{"compound": "Zr2TaC2N", "space_group": "I4/mmm, tetragonal", "method": "DFT-HSE06", "calculated bandgap [eV]": 0.00}